{"compound": "YbNiSb half-Heusler", "system": "neutral antisite ytterbium on the nickel sublattice, 24-atom supercell", "method": "r²SCAN", "remark": "4f moments left out", "mean density of states in a window of roughly ±0.4 eV centred on EF [states/eV per atom]": 0.779, "spin polarisation of the electronic states near the Fermi level [%]": -2.14, "total spin moment per cell [Bohr magnetons]": 0.275, "largest atomic spin magnetic moment [Bohr magnetons]": 0.031}
{"compound": "WV3SeTe7", "space_group": "Cm, no. 8", "system": "neutral interstitial oxygen, 36-atom supercell", "method": "rVV10", "remark": "doubtful: it relaxed to a cell whose proportions differ from the given one's by over 8%", "mean density of states in a window of roughly ±0.4 eV centred on EF [states/eV per atom]": 0.519, "spin polarisation of the electronic states near the Fermi level [%]": -3.55, "total spin moment per cell [Bohr magnetons]": 7.956, "largest atomic spin magnetic moment [Bohr magnetons]": 1.013}
{"compound": "Hf3V8Mo", "space_group": "Cm", "method": "HISS", "mean density of states in a window of roughly ±0.4 eV centred on EF [states/eV per atom]": 1.228}
{"compound": "K2NiF4-type Sr2RuO4", "system": "calcium substituting for ruthenium, 1/5 substitution", "method": "PBEsol", "remark": "doubtful: the average over energy may be far from the value at the Fermi level itself, and can even change the other way", "mean density of states in a window of roughly ±0.4 eV centred on EF [states/eV per atom]": 0.436}
{"compound": "ZrTi2N", "space_group": "Cmmm, no. 65", "system": "neutral vacant titanium site, 36-atom supercell", "method": "r2SCAN+rVV10", "mean density of states in a window of roughly ±0.4 eV centred on EF [states/eV per atom]": 0.672}
{"compound": "Zr3CrAl2C2", "space_group": "P3m1", "system": "Mn substituting for Cr, 1 in 4", "method": "HSE06", "mean density of states in a window of roughly ±0.4 eV centred on EF [states/eV per atom]": 0.272, "spin polarisation of the electronic states near the Fermi level [%]": 5.75, "total spin moment per cell [Bohr magnetons]": 8.827, "largest atomic spin magnetic moment [Bohr magnetons]": 3.498}
{"compound": "Y3MnAl3Si2", "space_group": "P-62m", "method": "PBEsol", "mean density of states in a window of roughly ±0.4 eV centred on EF [states/eV per atom]": 0.518, "spin polarisation of the electronic states near the Fermi level [%]": -44.01, "largest atomic spin magnetic moment [Bohr magnetons]": 2.114, "magneto-crystalline anisotropy energy per atom (positive values indicate an easy axis) [meV/atom]": -0.032, "MAE per unit volume (positive for easy-axis anisotropy) [MJ/m³]": -0.273, "orbital part of the moment on the most strongly magnetic element [Bohr magnetons]": 0.041}
{"compound": "SnTe2", "space_group": "P63mc", "method": "LDA", "mean density of states in a window of roughly ±0.4 eV centred on EF [states/eV per atom]": 0.552}
{"compound": "Ag2SnSb", "space_group": "P2_1/m, no. 11", "system": "neutral antisite tin on the silver sublattice (site 2 of 2), 32-atom supercell", "method": "r2SCAN+SOC", "mean density of states in a window of roughly ±0.4 eV centred on EF [states/eV per atom]": 0.365}
{"compound": "Ca5Au2", "space_group": "P-1, no. 2", "method": "PBEsol", "mean density of states in a window of roughly ±0.4 eV centred on EF [states/eV per atom]": 0.834}
{"compound": "CuSnSb", "space_group": "P3m1, no. 156", "system": "neutral vacant tin site, 27-atom supercell", "method": "PBEsol", "mean density of states in a window of roughly ±0.4 eV centred on EF [states/eV per atom]": 0.439}
{"compound": "HfZnAl2", "space_group": "P4/mmm, no. 123", "system": "copper substituting for zinc, 1/8 substitution", "method": "LDA", "mean density of states in a window of roughly ±0.4 eV centred on EF [states/eV per atom]": 0.270}
{"compound": "Nb3Au2", "space_group": "I4/mmm, no. 139", "system": "zinc substituting for gold, 1/10 substitution", "method": "HSE06", "mean density of states in a window of roughly ±0.4 eV centred on EF [states/eV per atom]": 0.467}
{"compound": "TiNbCN", "space_group": "C2/m, no. 12", "system": "manganese substituting for titanium (next to 5 C and 1 N), 1/12 substitution", "method": "r²SCAN", "mean density of states in a window of roughly ±0.4 eV centred on EF [states/eV per atom]": 0.369, "spin polarisation of the electronic states near the Fermi level [%]": 4.04, "total spin moment per cell [Bohr magnetons]": 3.879, "largest atomic spin magnetic moment [Bohr magnetons]": 3.366}
{"compound": "Pd9Au2Zn", "space_group": "P4/mmm", "system": "Li substituting for Pd (site 1 of 4), 1 in 18", "method": "r²SCAN", "mean density of states in a window of roughly ±0.4 eV centred on EF [states/eV per atom]": 0.880}
{"compound": "NbSi4C5", "space_group": "I-4m2, no. 119", "system": "neutral vacant carbon site (site 2 of 3), 50-atom supercell", "method": "GFN1-xTB (tight binding)", "remark": "doubtful: the cells may differ in a second way, such as a distortion that only some of them made, so their differences needn't come from the stated change", "mean density of states in a window of roughly ±0.4 eV centred on EF [states/eV per atom]": 0.408}
{"compound": "TiCoSi", "space_group": "P-62m, no. 189", "system": "platinum substituting for silicon (next to 3 Co and 6 Ti), 1/9 substitution", "method": "HSE06", "remark": "doubtful: the average over energy may be far from the value at the Fermi level itself, and can even change the other way", "mean density of states in a window of roughly ±0.4 eV centred on EF [states/eV per atom]": 0.316}
{"compound": "Ti2PtPd", "space_group": "Cmmm, no. 65", "system": "neutral vacant titanium site, 32-atom supercell", "method": "PBEsol", "mean density of states in a window of roughly ±0.4 eV centred on EF [states/eV per atom]": 1.078}
{"compound": "Mg7Au", "space_group": "Fm-3m", "system": "Ca substituting for Mg (next to 12 Mg), 1 in 56", "method": "rMS-RPBEl", "remark": "doubtful", "mean density of states in a window of roughly ±0.4 eV centred on EF [states/eV per atom]": 0.474}
{"compound": "IrNi3GeSi3", "space_group": "R3, no. 146", "method": "r²SCAN", "mean density of states in a window of roughly ±0.4 eV centred on EF [states/eV per atom]": 0.308}
{"compound": "Ag7Al", "space_group": "P4/mmm, no. 123", "system": "neutral vacant silver site (site 3 of 4), 32-atom supercell", "method": "LDA", "remark": "doubtful", "mean density of states in a window of roughly ±0.4 eV centred on EF [states/eV per atom]": 0.311}
{"compound": "Al5N4P", "space_group": "I-4m2, no. 119", "system": "neutral antisite phosphorus on the nitrogen sublattice (site 1 of 2), 50-atom supercell", "method": "PBEsol", "mean density of states in a window of roughly ±0.4 eV centred on EF [states/eV per atom]": 0.076}
{"compound": "HfZr3P4", "space_group": "P3m1, no. 156", "system": "neutral vacant phosphorus site (site 3 of 4), 32-atom supercell", "method": "r²SCAN", "mean density of states in a window of roughly ±0.4 eV centred on EF [states/eV per atom]": 0.398}
{"compound": "A15 Nb3Al", "method": "r²SCAN", "mean density of states in a window of roughly ±0.4 eV centred on EF [states/eV per atom]": 1.207}
{"compound": "Ti3ZnCN", "space_group": "P-3m1, no. 164", "method": "HSEsol", "mean density of states in a window of roughly ±0.4 eV centred on EF [states/eV per atom]": 0.305}
{"compound": "La8As3PSe4", "space_group": "R-3m", "system": "Br substituting for Se (site 1 of 2), 1 in 8", "method": "BEEF-vdW", "mean density of states in a window of roughly ±0.4 eV centred on EF [states/eV per atom]": 0.540}
{"compound": "CaRh2", "space_group": "Fd-3m, no. 227", "system": "tantalum substituting for calcium, 1/8 substitution", "method": "vdW-DF", "mean density of states in a window of roughly ±0.4 eV centred on EF [states/eV per atom]": 0.849}
{"compound": "Ti5VC3", "space_group": "Cmmm, no. 65", "system": "neutral vacant titanium site (site 3 of 4), 36-atom supercell", "method": "LDA", "mean density of states in a window of roughly ±0.4 eV centred on EF [states/eV per atom]": 0.743}
{"compound": "Zr4VCN4", "space_group": "Cm", "system": "Ti substituting for Zr (site 4 of 4), 1 in 12", "method": "HSE06", "mean density of states in a window of roughly ±0.4 eV centred on EF [states/eV per atom]": 0.279}
{"compound": "BaAgPb", "space_group": "Cmcm, no. 63", "method": "PBEsol", "mean density of states in a window of roughly ±0.4 eV centred on EF [states/eV per atom]": 0.886}
{"compound": "Hf5Se7Te3", "space_group": "P3m1, no. 156", "system": "neutral vacant tellurium site (site 3 of 3), 45-atom supercell", "method": "rVV10", "mean density of states in a window of roughly ±0.4 eV centred on EF [states/eV per atom]": 0.319}
{"compound": "Ru5CuAl6", "space_group": "C2/m, no. 12", "system": "silicon substituting for aluminum (next to 6 Al, 2 Cu and 6 Ru), 1/12 substitution", "method": "PBEsol", "mean density of states in a window of roughly ±0.4 eV centred on EF [states/eV per atom]": 0.449}